| Crystal | Symmetry | System | Theory | Work function Φ [eV] |
|---|---|---|---|---|
| (001)-oriented Pd2B surface | Pnnm | film 6.2 angstroms in thickness | DFT (r2SCAN) | 4.90 |